Simulation summary

We ran evGW0@r²SCAN on NbBi<sub>3</sub>O<sub>7</sub> (C222<sub>1</sub>) (ε<sub>biax</sub> = +2.4% in the (010) plane, all other strains zero) and found that its calculated smallest direct gap is 3.107 eV.

We ran HSE06@PBE on CaC<sub>2</sub> (P-1) and found that its calculated smallest direct gap is 3.837 eV.

When SeF<sub>6</sub> (Im-3m) (at p = 6 GPa) is calculated with RS-DDH, the calculated smallest direct gap is 10.24 eV.

When Rb2CaMgSb2 (P-4m2) (-1% uniaxial strain along [001]) is calculated with GW (G0W0@PBEsol), the calculated smallest direct gap is 1.894 eV.